Computed values

With LAK ΔSCF on r2SCAN geometries, we obtain for a Ga atom (neighbours O at 1.83, 1.83, 1.85 and 1.92 Å; nearest metal Zn at 3.02 Å) in low-density a-InGaZnO₄ (ρ = 5.24 g/cm³) (pristine, quenched model 6) (remark: not checked against measurements; a learned potential made the glass) a Ga 2p core-level shift (CLS) from the mean Ga binding energy in the pristine film of -0.16 eV.